{"compound": "a Ge dangling bond (backed by three Si) near the interface of SiO2 on relaxed Si0.75Ge0.25(001)", "system": "0.5 Å into the Si0.75Ge0.25 from interface 2, total charge 0, reaction: Ge• + HF → Ge-F + H", "method": "RPBE", "remark": "one path at one site in one model; the released atom ends up bonded, not free; the products have a lower arrangement; not checked against measurements", "final-state energy relative to the isolated neutral dangling bond and gas-phase HF [eV]": 0.37}
{"compound": "an As dangling bond (backed by two Ga and one In) near the interface of Al2O3 on In0.5Ga0.5As(110)", "system": "1.0 Å into the In0.5Ga0.5As from interface 1, the upper (110) face of In0.5Ga0.5As against Al2O3, total charge 0, reaction: among the atoms of As• + HF, a step that breaks As-H and forms As-H", "method": "RPBE", "remark": "one path at one site in one model; not checked against measurements", "final-state energy relative to the isolated neutral dangling bond and gas-phase HF [eV]": -0.80}